vdW-DF run on sodium wolframate [Fd3̄m], W-site vanadium, site fraction 1/4 finished: total spin magnetic moment of the cell = 1 μ_B, largest atomic spin magnetic moment = 0.264 μ_B
LDA run on ordered WS₁.₅Se₀.₅ [P6̄m2], W-site Ta (site 3 of 3), with 8.33% tantalum (remark: doubtful) finished: total spin magnetic moment of the cell = 0.005 μ_B, largest atomic spin magnetic moment = 0.001 μ_B
WC run on ordered Y₂Mg₀.₅Zn₀.₅S₄ [F4̄3m], S-site P (next to 1 Zn), with 6.25% phosphorus finished: total spin magnetic moment of the cell = 1 μ_B, largest atomic spin magnetic moment = 0.242 μ_B
PBEsol run on dimagnesium silicide [Fm3̄m], neutral Mg-on-Si antisite defect, 24-atom host supercell (remark: doubtful) finished: total spin magnetic moment of the cell = 0.144 μ_B, largest atomic spin magnetic moment = 0.006 μ_B
PBEsol run on zinc-blende boron monophosphide, B-site Hg, site fraction 1/27 (remark: doubtful) finished: total spin magnetic moment of the cell = 0.399 μ_B, largest atomic spin magnetic moment = 0.047 μ_B
PBE+rVV10L+U run on MgZn3Te4 [Pmm2], Sb substituting for Zn (site 2 of 2), 1 in 12 finished: total spin magnetic moment of the cell = 0.999 μ_B, largest atomic spin magnetic moment = 0.222 μ_B
PBE+D3(BJ) run on Hf2ZrS3Se3 [P3m1], As substituting for S (site 3 of 3), 1 in 12 (remark: doubtful) finished: total spin magnetic moment of the cell = 0.283 μ_B, largest atomic spin magnetic moment = 0.040 μ_B
r²SCAN run on AlBAsSb [R3m], neutral H at an interstitial site, 28-atom host supercell finished: total spin magnetic moment of the cell = 1 μ_B, largest atomic spin magnetic moment = 0.269 μ_B
r2SCAN+rVV10 run on caesium triiodide [Pnma], Cs-site Ba, with 25% barium finished: total spin magnetic moment of the cell = 1 μ_B, largest atomic spin magnetic moment = 0.348 μ_B
PBE+U run on ordered Mg₀.₅Zn₀.₅SnO₃ [R3], neutral Zn-on-Sn antisite defect (site 2 of 2), 40-atom host supercell finished: total spin magnetic moment of the cell = 2 μ_B, largest atomic spin magnetic moment = 0.186 μ_B
PBE run on LuYO₂F₂ [R3m], F-site S (next to 3 F, 1 Lu, 3 O and 3 Y), site fraction 1/8 finished: total spin magnetic moment of the cell = 1 μ_B, largest atomic spin magnetic moment = 0.527 μ_B
PBEsol run on ordered Cd₀.₈Zn₀.₂S₀.₆Se₀.₄ [Cm], S-site Cl (site 1 of 3), site fraction 1/9 (remark: doubtful) finished: total spin magnetic moment of the cell = 0.473 μ_B, largest atomic spin magnetic moment = 0.017 μ_B
PBEsol run on MgScGaO₄ [R3m], Ga-site Pb, site fraction 1/4 (remark: doubtful) finished: total spin magnetic moment of the cell = 0.099 μ_B, largest atomic spin magnetic moment = 0.020 μ_B
PBE+D3(BJ) run on HgSnCO [R3m], neutral Hg vacancy, 64-atom cell (remark: doubtful: the moment doesn't fit the electron count, so bands are partly filled on this k-mesh) finished: total spin magnetic moment of the cell = 1.164 μ_B, largest atomic spin magnetic moment = 0.398 μ_B
r²SCAN run on K3ClI2 [C2/m], neutral Cl vacancy, under +2.4% of biaxial strain in the (11-20) plane (on the ordered crystal's own axes), 24-atom cell finished: total spin magnetic moment of the cell = 1 μ_B, largest atomic spin magnetic moment = 0.015 μ_B
LDA run on CrSiTe3 [R-3], neutral Si interstitial, 30-atom cell finished: total spin magnetic moment of the cell = 17.91 μ_B, largest atomic spin magnetic moment = 3.505 μ_B